Calculated properties

At the harmonic transition-state theory on RPBE//rev-vdW-DF2 level, dissociation of adsorbed HI into adsorbed H and I on Si-terminated TaSi₂(10-12) precovered with 6.5 I per nm² (slab area 1.53 × 10⁻¹⁴ cm² per cell) (remark: the surface itself rearranges; an adsorbed state may be short-lived; the barrier may be too high, as the path starts above the reactants' lowest state; the layer rearranges into a higher form than its reference, and a lower one may exist; the search may have missed a lower arrangement of the layer) shows a log10(k_1/s⁻¹), forward step, T = 200 °C of -3.9, a log10(k_1/s⁻¹), forward step, T = 300 °C of -1.1 and a log10(k_1/s⁻¹), forward step, T = 400 °C of 0.9.
According to harmonic transition-state theory on r2SCAN+rVV10//rev-vdW-DF2, the reaction MoO2(acac)2* → MoO2(CH3C(O)CHC(CH2)O)(acac)* + H* on Mo(111) (acac: acetylacetonate) (remark: the same calculation in rev-vdW-DF2 missed its lab check on barriers) has a log10(k_1/s⁻¹), forward step, T = 200 °C of 10.6, a log10(k_1/s⁻¹), forward step, T = 300 °C of 11.0, a log10(k_1/s⁻¹), forward step, T = 400 °C of 11.3, a log10(k_rev/s⁻¹) at 300 °C, per site at unit coverages of -1.7 and a common logarithm of the reaction probability per molecule striking the surface from the gas at 300 °C of 0.0.
According to harmonic transition-state theory on r2SCAN+rVV10//rev-vdW-DF2, breakdown of CHCHCH already adsorbed on platinum (111) into C₂H₂* and CH* (remark: the same calculation in rev-vdW-DF2 missed its lab check on barriers) has a log10(k_1/s⁻¹), forward step, T = 200 °C of 1.9, a log10(k_1/s⁻¹), forward step, T = 300 °C of 3.9, a log10(k_1/s⁻¹), forward step, T = 400 °C of 5.3 and a log10(k_rev/s⁻¹) at 300 °C, per site at unit coverages of -1.6.
At the harmonic transition-state theory on optB88-vdW//rev-vdW-DF2 level, the surface reaction Ti(CH₃)Cl₃* + AlCl₃* ⟶ Ti(CH₃)Cl₂* + AlCl₄* on the Al-terminated Al₃Ti(110) slab (remark: the same calculation in rev-vdW-DF2 missed its lab check on barriers; further bonds break past the saddle) shows a log10(k_f/s⁻¹) at 200 °C, per site at unit coverages of 3.9, a log10(k_f/s⁻¹) at 300 °C, per site at unit coverages of 5.4, a log10(k_f/s⁻¹) at 400 °C, per site at unit coverages of 6.5 and a log10(k_rev/s⁻¹) at 300 °C, per site at unit coverages of 11.5.
At the harmonic transition-state theory on r2SCAN+rVV10//rev-vdW-DF2 level, the reaction Rh(EtCp)(chd)* → Rh(chd)* + (EtCp)* on Rh(211) precovered with 7.9 NH per nm² (1.78 nm² cell, chd: 1,3-cyclohexadiene) (remark: the same calculation in rev-vdW-DF2 missed its lab check on clean surfaces' barriers; only an estimate, as no saddle converged; the slab's lower magnetic state isn't used; may be too fast, as any rise to the separated fragments isn't counted) shows a log10(k_1/s⁻¹), forward step, T = 200 °C of -3.1, a log10(k_1/s⁻¹), forward step, T = 300 °C of -0.5, a log10(k_1/s⁻¹), forward step, T = 400 °C of 1.3 and a log10 γ (reaction probability per gas-phase collision with the surface, no blocking by the layer, 300 °C) of -6.6.
According to harmonic transition-state theory on r2SCAN+rVV10//rev-vdW-DF2, the reaction Ru(Me-amd)(CO)2* → Ru(CO)2* + Me-amd* on Al/Ru-terminated RuAl(110) (Me-amd: N,N'-dimethylacetamidinate) (remark: the same calculation in rev-vdW-DF2 missed its lab check on barriers; only an estimate, as no saddle converged; the slab's lower magnetic state isn't used) has a log10(k_1/s⁻¹), forward step, T = 200 °C of 4.2, a log10(k_1/s⁻¹), forward step, T = 300 °C of 5.7, a log10(k_1/s⁻¹), forward step, T = 400 °C of 6.8 and a log10(k_rev/s⁻¹) at 300 °C, per site at unit coverages of 5.5.
According to harmonic transition-state theory on r2SCAN+rVV10//rev-vdW-DF2, bond scission in Co(CO)₃(NO)* to give Co(CO)₂(NO)* and CO* on Si-terminated CoSi₂(111) with a pre-existing I adlayer of 5.4 atoms per nm² (slab area 1.12 × 10⁻¹⁴ cm² per cell) (remark: the same calculation in rev-vdW-DF2 missed its lab check on clean surfaces' barriers; DFT didn't follow the whole path; may be too fast, as any rise to the separated fragments isn't counted) has a log10(k_1/s⁻¹), forward step, T = 200 °C of 3.8, a log10(k_1/s⁻¹), forward step, T = 300 °C of 4.8, a log10(k_1/s⁻¹), forward step, T = 400 °C of 5.6 and a log10 γ (reaction probability per gas-phase collision with the surface, no blocking by the layer, 300 °C) of -8.5.
At the harmonic transition-state theory on rev-vdW-DF2 level, the reaction Ta(cyclo[CCHCHCHCH])(CO)4* → Ta(CO)4* + cyclo[CCHCHCHCH]* on N-terminated ε-TaN(10-11) (remark: this method missed its lab check on barriers; an adsorbate's ring lies on the surface, and has nearly left its metal) shows a log10(k_1/s⁻¹), forward step, T = 200 °C of 8.0, a log10(k_1/s⁻¹), forward step, T = 300 °C of 8.8 and a log10(k_1/s⁻¹), forward step, T = 400 °C of 9.4.
According to harmonic transition-state theory on r2SCAN+rVV10//rev-vdW-DF2, the reaction H2* → 2 H* on Si-terminated NiSi2(111) precovered with 7.8 H per nm² (1.15 nm² cell) (remark: the same calculation in rev-vdW-DF2 missed its lab check on clean surfaces' barriers; DFT didn't follow the whole path) has a log10(k_1/s⁻¹), forward step, T = 200 °C of -0.2, a log10(k_1/s⁻¹), forward step, T = 300 °C of 1.5, a log10(k_1/s⁻¹), forward step, T = 400 °C of 2.7, a log10(k_rev/s⁻¹) at 300 °C, per site at unit coverages of 5.4 and a log10 γ (reaction probability per gas-phase collision with the surface, no blocking by the layer, 300 °C) of -10.1.
According to harmonic transition-state theory on RPBE//rev-vdW-DF2, SiCl₄* → SiCl₃* + Cl* (MnP-type RhSi(011), b < a < c, Si-terminated, precovered with 12.6 Si nm⁻²) (slab area 1.58 × 10⁻¹⁴ cm² per cell) (remark: the search may have missed a lower arrangement of the layer; the saddle is mainly another motion than the bond's breaking; may be too fast, as any rise to the separated fragments isn't counted; the reactant is unbound in this method, so this means little) has a log10(k_1/s⁻¹), forward step, T = 200 °C of 3.3, a log10(k_1/s⁻¹), forward step, T = 300 °C of 4.9 and a log10(k_1/s⁻¹), forward step, T = 400 °C of 6.0.
According to harmonic transition-state theory on RPBE//rev-vdW-DF2, (CH₃)₂NNH₂* → CH₃N(CH₂)NH₂* + H* on Ru(0001) precovered with 1.3 cod nm⁻² (1.59 nm² cell, cod: 1,5-cyclooctadiene) (remark: may be too fast, as any rise to the separated fragments isn't counted) has a log10(k_1/s⁻¹), forward step, T = 200 °C of 6.2, a log10(k_1/s⁻¹), forward step, T = 300 °C of 7.3 and a log10(k_1/s⁻¹), forward step, T = 400 °C of 8.1.
According to harmonic transition-state theory on r2SCAN+rVV10//rev-vdW-DF2, the reaction AlH(dmap)* → Al(dmap)* + H* on Al-terminated Ni2Al3(10-11) (dmap: 1-dimethylamino-2-propoxide) (remark: the same calculation in rev-vdW-DF2 missed its lab check on barriers) has a log10(k_1/s⁻¹), forward step, T = 200 °C of 7.7, a log10(k_1/s⁻¹), forward step, T = 300 °C of 8.6, a log10(k_1/s⁻¹), forward step, T = 400 °C of 9.3 and a log10(k_rev/s⁻¹) at 300 °C, per site at unit coverages of 9.1.
According to harmonic transition-state theory on RPBE//rev-vdW-DF2, cleavage of CH₃F* into CH₃* + F* on a D0₂₃ ZrAl₃(110) slab terminated by Al has a log10(k_1/s⁻¹), forward step, T = 200 °C of 8.2, a log10(k_1/s⁻¹), forward step, T = 300 °C of 9.0, a log10(k_1/s⁻¹), forward step, T = 400 °C of 9.6, a log10(k_rev/s⁻¹) at 300 °C, per site at unit coverages of -11.6 and a common logarithm of the reaction probability per molecule striking the surface from the gas at 300 °C of -6.3.
At the harmonic transition-state theory on RPBE//rev-vdW-DF2 level, the reaction HI* → H* + I* on Si-terminated tetragonal WSi2(112) precovered with 4.8 Cl per nm² (1.24 nm² cell) (remark: the reactant is unbound in this method, so this means little) shows a log10(k_1/s⁻¹), forward step, T = 200 °C of 7.5, a log10(k_1/s⁻¹), forward step, T = 300 °C of 8.3 and a log10(k_1/s⁻¹), forward step, T = 400 °C of 8.9.
At the harmonic transition-state theory on rev-vdW-DF2 level, the elementary step CC(O)CHC(CF)O* → CC(O)CHC(C)O* + F* on the Al/Cu-terminated η2-CuAl(001) surface, with cell axes ordered b < c < a (remark: this method missed its lab check on barriers; the surface itself rearranges) shows a log10(k_1/s⁻¹), forward step, T = 200 °C of 12.2, a log10(k_1/s⁻¹), forward step, T = 300 °C of 12.4, a log10(k_1/s⁻¹), forward step, T = 400 °C of 12.6 and a log10(k_rev/s⁻¹) at 300 °C, per site at unit coverages of -6.8.
At the harmonic transition-state theory on RPBE//rev-vdW-DF2 level, the SiCl₂F₂* → SiClF₂* + Cl* step on ZrSi₂(021) with Si termination and axes c < a < b (remark: DFT didn't follow the whole path; the reactant is unbound in this method, so this means little) shows a log10(k_1/s⁻¹), forward step, T = 200 °C of 6.0, a log10(k_1/s⁻¹), forward step, T = 300 °C of 7.0 and a log10(k_1/s⁻¹), forward step, T = 400 °C of 7.8.
At the harmonic transition-state theory on r2SCAN+rVV10//rev-vdW-DF2 level, the reaction Ni(CH2CHCH2)(Cp)* → Ni(CH2CHCH2)* + (Cp)* on Al/Ni-terminated NiAl(110) precovered with 10.7 H per nm² (slab area 0.94 × 10⁻¹⁴ cm² per cell) (remark: the same calculation in rev-vdW-DF2 missed its lab check on clean surfaces' barriers; a lower path may have been missed; DFT didn't follow the whole path; may be too fast, as any rise to the separated fragments isn't counted) shows a log10(k_1/s⁻¹), forward step, T = 200 °C of 2.1, a log10(k_1/s⁻¹), forward step, T = 300 °C of 4.0, a log10(k_1/s⁻¹), forward step, T = 400 °C of 5.2 and a log10 γ (reaction probability per gas-phase collision with the surface, no blocking by the layer, 300 °C) of -7.9.
According to harmonic transition-state theory on r2SCAN+rVV10//rev-vdW-DF2, the decomposition of CoH(PF₃)₄* to Co(PF₃)₄* + H* over Co/Si-terminated CoSi(100) in the presence of preadsorbed atomic phosphorus (5.1 atoms/nm²) (slab area 1.56 × 10⁻¹⁴ cm² per cell) (remark: the same calculation in rev-vdW-DF2 missed its lab check on clean surfaces' barriers; the slab's lower magnetic state isn't used) has a log10(k_1/s⁻¹), forward step, T = 200 °C of 2.0, a log10(k_1/s⁻¹), forward step, T = 300 °C of 3.9, a log10(k_1/s⁻¹), forward step, T = 400 °C of 5.2 and a common logarithm of the reaction probability per molecule striking the surface from the gas at 300 °C of -8.8.
At the harmonic transition-state theory on r2SCAN+rVV10//rev-vdW-DF2 level, Si₃H₈* → SiH₃SiHSiH₃* + H* over Si-terminated Mo₃Si(110) in the presence of 3.0 CO per nm² (slab area 1.35 × 10⁻¹⁴ cm² per cell) (remark: the same calculation in rev-vdW-DF2 missed its lab check on clean surfaces' barriers; it may split as it lands) shows a log10(k_1/s⁻¹), forward step, T = 200 °C of 8.9, a log10(k_1/s⁻¹), forward step, T = 300 °C of 9.7 and a log10(k_1/s⁻¹), forward step, T = 400 °C of 10.2.
According to harmonic transition-state theory on optB88-vdW//rev-vdW-DF2, the surface reaction CH₂CC(O)O(ads) + O(ads) → CHCC(O)O(ads) + OH(ads) on Ir(100) (remark: the same calculation in rev-vdW-DF2 missed its lab check on barriers) has a log10(k_f/s⁻¹) at 200 °C, per site at unit coverages of 1.4, a log10(k_f/s⁻¹) at 300 °C, per site at unit coverages of 3.2, a log10(k_f/s⁻¹) at 400 °C, per site at unit coverages of 4.6 and a log10(k_rev/s⁻¹) at 300 °C, per site at unit coverages of 1.8.
At the harmonic transition-state theory on rev-vdW-DF2 level, HfHF(a) → HfH(a) + F(a) on HfN(100)-Hf/N (remark: this method missed its lab check on barriers) shows a log10(k_1/s⁻¹), forward step, T = 200 °C of -3.7, a log10(k_1/s⁻¹), forward step, T = 300 °C of -0.8, a log10(k_1/s⁻¹), forward step, T = 400 °C of 1.2 and a log10(k_rev/s⁻¹) at 300 °C, per site at unit coverages of 6.5.
At the harmonic transition-state theory on r2SCAN+rVV10//rev-vdW-DF2 level, the reaction SiH2Cl2* → SiHCl2* + H* on Si-terminated IrSi(011) (axes b < a < c) precovered with 4.4 PF3 per nm² (slab area 1.57 × 10⁻¹⁴ cm² per cell) (remark: the same calculation in rev-vdW-DF2 missed its lab check on clean surfaces' barriers) shows a log10(k_1/s⁻¹), forward step, T = 200 °C of 7.2, a log10(k_1/s⁻¹), forward step, T = 300 °C of 7.8, a log10(k_1/s⁻¹), forward step, T = 400 °C of 8.3, a log10(k_rev/s⁻¹) at 300 °C, per site at unit coverages of 4.0 and a log10 γ (reaction probability per gas-phase collision with the surface, no blocking by the layer, 300 °C) of -5.1.
At the harmonic transition-state theory on rev-vdW-DF2 level, the reaction SiH3CH3* → SiH2CH3* + H* on Si-terminated NbSi2(10-12) precovered with 5.2 I per nm² (1.53 nm² cell) (remark: this method missed its lab check on clean surfaces' barriers; the surface itself rearranges; an adsorbed state may be short-lived; the layer rearranges into a higher form than its reference, and a lower one may exist) shows a log10(k_1/s⁻¹), forward step, T = 200 °C of 10.8, a log10(k_1/s⁻¹), forward step, T = 300 °C of 10.8 and a log10(k_1/s⁻¹), forward step, T = 400 °C of 10.8.
According to harmonic transition-state theory on rev-vdW-DF2, CH₂NH₂* → CH₂NH* + H* on Al/Cu-terminated θ-CuAl₂(101) (remark: this method missed its lab check on barriers) has a log10(k_1/s⁻¹), forward step, T = 200 °C of 3.1, a log10(k_1/s⁻¹), forward step, T = 300 °C of 4.8, a log10(k_1/s⁻¹), forward step, T = 400 °C of 6.1 and a log10(k_rev/s⁻¹) at 300 °C, per site at unit coverages of 3.4.